{"formula": "AgScC2O6", "sg": "C2/c, No. 15", "case": "electrons in the conduction band", "xc": "r2SCAN+SOC", "absolute Seebeck coefficient S(T = 900 K) at doping level N = 1e+18 cm⁻³ [uV/K]": -787, "absolute Seebeck coefficient S(T = 900 K) at doping level N = 1e+19 cm⁻³ [uV/K]": -588, "absolute Seebeck coefficient S(T = 900 K) at doping level N = 1e+20 cm⁻³ [uV/K]": -390, "absolute Seebeck coefficient S(T = 900 K) at doping level N = 1e+21 cm⁻³ [uV/K]": -195}
{"formula": "Ca2Se3O8", "sg": "P-1, No. 2", "xc": "r²SCAN", "computed direct band gap [eV]": 3.97}
{"formula": "CuDy3GeS7", "sg": "P63, No. 173", "case": "at 600 K", "xc": "r²SCAN", "lattice thermal conductivity [W/(m K)]": 1.0, "monoisotopic lattice thermal conductivity [W/(m K)]": 1.1, "lattice contribution to the thermal conductivity with 100 nm grains [W/(m K)]": 0.87, "lattice thermal diffusivity (D_lat) [mm²/s]": 0.53, "isochoric heat capacity per unit volume [MJ/(m³ K)]": 1.99, "heat-capacity-weighted anharmonic phonon linewidth as a percentage of frequency": 5.1}
{"formula": "Cu4Tl3NaTe2O12", "sg": "C2/m, No. 12", "xc": "r²SCAN", "r.m.s. amplitude of vibration of copper parallel to the a axis at 298 K [Å]": 0.124, "r.m.s. amplitude of vibration of copper parallel to the b axis at 298 K [Å]": 0.086, "root-mean-square displacement of copper along the c axis at 298 K [Å]": 0.078, "r.m.s. amplitude of vibration of tellurium parallel to the a axis at 298 K [Å]": 0.097, "r.m.s. amplitude of vibration of tellurium parallel to the b axis at 298 K [Å]": 0.075, "root-mean-square displacement of tellurium along the c axis at 298 K [Å]": 0.064}
{"formula": "NpCl3 (neptunium trichloride)", "sg": "P63/m, No. 176", "xc": "HSE", "high-frequency dielectric constant": 3.90, "refractive index (RI)": 1.97, "refractive index anisotropy (Δn)": 0.053, "normal-incidence reflectivity from ε∞": 0.107, "electronic polarisability [Å³ per formula unit]": 11.8}
{"formula": "CaUO4 (calcium uranate)", "sg": "R-3m, No. 166", "case": "hole carriers", "xc": "HSE06+SOC", "absolute Seebeck coefficient S(T = 300 K) at doping level N = 1e+18 cm⁻³ [uV/K]": 788, "absolute Seebeck coefficient S(T = 300 K) at doping level N = 1e+19 cm⁻³ [uV/K]": 590, "absolute Seebeck coefficient S(T = 300 K) at doping level N = 1e+20 cm⁻³ [uV/K]": 392, "absolute Seebeck coefficient S(T = 300 K) at doping level N = 1e+21 cm⁻³ [uV/K]": 201}
{"formula": "BaFe2P4O14", "sg": "C2/c, No. 15", "case": "at 300 K", "xc": "r2SCAN+U", "lattice thermal conductivity [W/(m K)]": 1.6, "monoisotopic lattice thermal conductivity [W/(m K)]": 1.6, "lattice contribution to the thermal conductivity with 100 nm grains [W/(m K)]": 1.4, "lattice thermal diffusivity (D_lat) [mm²/s]": 0.73, "isochoric heat capacity per unit volume [MJ/(m³ K)]": 2.15, "heat-capacity-weighted anharmonic phonon linewidth as a percentage of frequency": 2.7}
{"formula": "AuAgBaGeSe4", "sg": "C2, No. 5", "case": "hole carriers", "xc": "HSE06+SOC", "absolute Seebeck coefficient S(T = 600 K) at doping level N = 1e+18 cm⁻³ [uV/K]": 459, "absolute Seebeck coefficient S(T = 600 K) at doping level N = 1e+19 cm⁻³ [uV/K]": 265, "absolute Seebeck coefficient S(T = 600 K) at doping level N = 1e+20 cm⁻³ [uV/K]": 101}
{"formula": "Ag2P2O7", "sg": "C2/m", "xc": "r²SCAN", "total magnetic moment per atom [μB/atom]": 0.0}
{"formula": "Ga3BN4", "sg": "Cm, No. 8", "case": "electrons in the conduction band", "xc": "r2SCAN+SOC", "absolute Seebeck coefficient S(T = 600 K) at doping level N = 1e+18 cm⁻³ [uV/K]": -419, "absolute Seebeck coefficient S(T = 600 K) at doping level N = 1e+19 cm⁻³ [uV/K]": -228, "absolute Seebeck coefficient S(T = 600 K) at doping level N = 1e+20 cm⁻³ [uV/K]": -79}
{"formula": "Na2ZnSiO4 (sodium zinc orthosilicate)", "sg": "Pc, No. 7", "case": "hole carriers", "xc": "HSE06+SOC", "remark": "The holes are so heavy that they may hop rather than move in bands, which the calculation assumes", "absolute Seebeck coefficient S(T = 900 K) at doping level N = 1e+18 cm⁻³ [uV/K]": 859, "absolute Seebeck coefficient S(T = 900 K) at doping level N = 1e+19 cm⁻³ [uV/K]": 661, "absolute Seebeck coefficient S(T = 900 K) at doping level N = 1e+20 cm⁻³ [uV/K]": 462, "absolute Seebeck coefficient S(T = 900 K) at doping level N = 1e+21 cm⁻³ [uV/K]": 265}
{"formula": "filled skutterudite Fe4LaAs12", "sg": "Im-3, No. 204", "xc": "r²SCAN", "ΔEf [eV per atom]": -0.3}
{"formula": "Li5TaO5 (lithium tantalum oxide)", "sg": "C2/c, No. 15", "xc": "r²SCAN", "one-dimensional r.m.s. amplitude of vibration of lithium atoms at 298 K [Å]": 0.111, "one-dimensional r.m.s. amplitude of vibration of tantalum atoms at 298 K [Å]": 0.065, "one-dimensional r.m.s. amplitude of vibration of oxygen atoms at 298 K [Å]": 0.093}
{"formula": "AgGaTeSe", "sg": "Cc", "xc": "r2SCAN+SOC", "remark": "The undoped crystal's own electrons and holes change the coefficient by 10 μV/K or more up to 10¹⁸ per cm³ at 900 K, and the second set's often at heavier doping and lower temperature too. Those values hang on the gap, and on giving electrons and holes the same relaxation time. r2SCAN usually makes a gap too narrow. HSE06 gives these bands a gap of 1.20 eV", "intrinsic S at 600 K [uV/K]": -417, "intrinsic S at 900 K [uV/K]": -298}
{"formula": "Gd2WO6 (gadolinium tungsten oxide)", "sg": "P212121, No. 19", "xc": "r²SCAN", "vibrational Helmholtz free energy at 50 K [meV per atom]": 63, "vibrational Helmholtz free energy at 100 K [meV per atom]": 61, "vibrational Helmholtz free energy at 200 K [meV per atom]": 50, "vibrational Helmholtz free energy at 298 K [meV per atom]": 32, "vibrational Helmholtz free energy at 600 K [meV per atom]": -62, "vibrational Helmholtz free energy at 1000 K [meV per atom]": -242}
{"formula": "LaPdHg", "sg": "P-62m", "xc": "r²SCAN", "temperature coefficient of resistivity at 300 K [% per K]": 0.34, "volume resistivity at 77 K [μΩ-cm]": 11, "300 K resistivity of a 8 nm line along the most conductive of the three axes [μΩ-cm]": 41, "current-weighted MFP at 300 K [nm]": 3.9, "Drude momentum relaxation time at 300 K [fs]": 8.2, "carrier thermal conductivity at 300 K according to the Wiedemann–Franz law [W/(m K)]": 15}